FeHfS₂ (P3̄1m, #162) was studied in PET-OMat-S (machine-learned potential) (remark: not the ground state; doubtful: the cell and its end members may not have kept one structure), where its energy relative to the composition-weighted average of HfS and FeS in their P63/mmc forms equals 5.299 meV per atom.

Fe₅HfS₆ (P3̄1m, #162) was studied in HSE06 (remark: not the ground state; doubtful: the cell and its end members may not have kept one structure), where its energy relative to the composition-weighted average of HfS and FeS in their P63/mmc forms equals -260.4 meV per atom.